Simulation summary

## Hf₂TiIr₂In₃ [Amm2]
r²SCAN results
DOS at the Fermi level: 0.27 per eV per atom